Computed values

Q: What does derived from the RPA on the volume (on r2SCAN's orbitals) give for Li2MgCdHfO5 (space group C2)?
A: The density calculated in the random-phase approximation is 6.44 g/cc.

Task: estimate the derived from the RPA on the volume (on r2SCAN's orbitals) result for SrCdHf2O6 (strontium cadmium hafnium oxide) (space group Cmcm).
Answer: density calculated in the random-phase approximation 8.39 g/cc